With DFT (PBEsol), we obtain for FeCo₈ (space group I4/mmm, #139) (uniaxial strain ε = +1% along [110]) a mean transverse strain of -0.359 %.